With DFT-PBEsol, we obtain for CuAlF<sub>6</sub> (R-3) a lowest optical phonon at the zone centre (negative if imaginary) of 157.0 cm⁻¹.
With DFT-PBEsol, we obtain for W<sub>8</sub>Ru (I4/mmm) a lowest optical phonon at the zone centre (negative if imaginary) of 101.1 cm⁻¹.
Calculations on Pt<sub>7</sub>Ni<sub>4</sub> (P-1) with DFT-PBEsol yield a lowest optical phonon at the zone centre (negative if imaginary) of 69.99 cm⁻¹.
Calculations on FeCo<sub>2</sub>Pt<sub>5</sub>Ni<sub>2</sub> (P2/m) with DFT-PBEsol yield a lowest optical phonon at the zone centre (negative if imaginary) of 54.02 cm⁻¹.
Calculations on Ga5As4Sb (I-4m2) with SevenNet-0 (machine-learned potential) yield a lowest optical phonon at the zone centre (negative if imaginary) of 44.82 cm⁻¹.
Calculations on Sr<sub>2</sub>Ni<sub>2</sub>As<sub>2</sub>N (C2/m) with DFT-PBEsol yield a lowest optical phonon at the zone centre (negative if imaginary) of 79.21 cm⁻¹.
With PET-OMAD-S (machine-learned potential), we obtain for TiNb<sub>4</sub>Ge<sub>3</sub> (I4/mcm) a lowest optical phonon at the zone centre (negative if imaginary) of 95.76 cm⁻¹.
Calculations on Sn<sub>2</sub>Si<sub>7</sub>C (R3m) with DFT-PBEsol yield a lowest optical phonon at the zone centre (negative if imaginary) of 46.75 cm⁻¹.
Calculations on Sr2PtNiO6 (R-3) with PET-OMAD-S (machine-learned potential) yield a lowest optical phonon at the zone centre (negative if imaginary) of 58.04 cm⁻¹.
Calculations on SrZnOTe (Cmc2<sub>1</sub>) with DFT-PBEsol yield a lowest optical phonon at the zone centre (negative if imaginary) of 32.83 cm⁻¹.
Calculations on ZnAs2F12 (P-1) with rVV10 yield a lowest optical phonon at the zone centre (negative if imaginary) of 71.55 cm⁻¹.
Calculations on SrCaSi (F-43m) with MACE-MPA-0 (machine-learned potential) yield a lowest optical phonon at the zone centre (negative if imaginary) of 144.3 cm⁻¹.
Calculations on RhCu (I4<sub>1</sub>/amd) with DFT-PBEsol yield a lowest optical phonon at the zone centre (negative if imaginary) of 163.9 cm⁻¹.
Calculations on SrCaZnP<sub>2</sub> (Cmc2<sub>1</sub>) with MACE-MPA-0+D3(BJ) (machine-learned potential) yield a lowest optical phonon at the zone centre (negative if imaginary) of 86.87 cm⁻¹.
Calculations on Pt2Zn4AlSi (P-6m2) with PET-OMAD-S (machine-learned potential) yield a lowest optical phonon at the zone centre (negative if imaginary) of 50.41 cm⁻¹.
Calculations on Cs2TaBr6 (P-3m1) with PET-OMat-S (machine-learned potential) yield a lowest optical phonon at the zone centre (negative if imaginary) of 28.69 cm⁻¹.
With DFT-PBEsol, we obtain for CaYO<sub>4</sub> (Cm) a lowest optical phonon at the zone centre (negative if imaginary) of 138.2 cm⁻¹.
Calculations on Sc<sub>2</sub>TiO<sub>5</sub> (Cmcm) with SevenNet-0 (machine-learned potential) yield a lowest optical phonon at the zone centre (negative if imaginary) of 53.67 cm⁻¹.
With PET-OMat-S (machine-learned potential), we obtain for Cs<sub>5</sub>H<sub>4</sub>Br (C2/m) a lowest optical phonon at the zone centre (negative if imaginary) of 28.20 cm⁻¹.
With PET-OMAD-S+D3(BJ) (machine-learned potential), we obtain for W<sub>2</sub>Se<sub>3</sub>Te (P2/m) a lowest optical phonon at the zone centre (negative if imaginary) of 27.53 cm⁻¹.
Calculations on Sc<sub>2</sub>NbSi<sub>2</sub> (P4/mbm) with DFT-PBEsol yield a lowest optical phonon at the zone centre (negative if imaginary) of 135.1 cm⁻¹.
With PET-MAD-S 1.6 (machine-learned potential), we obtain for VTa2NbC4 (R-3m) a lowest optical phonon at the zone centre (negative if imaginary) of 83.01 cm⁻¹.
With PET-OMat-S (machine-learned potential), we obtain for AgCu<sub>3</sub> (R-3m) a lowest optical phonon at the zone centre (negative if imaginary) of 32.95 cm⁻¹.
Calculations on Co<sub>3</sub>Cu<sub>4</sub> (Imm2) with PET-OMat-S (machine-learned potential) yield a lowest optical phonon at the zone centre (negative if imaginary) of 68.34 cm⁻¹.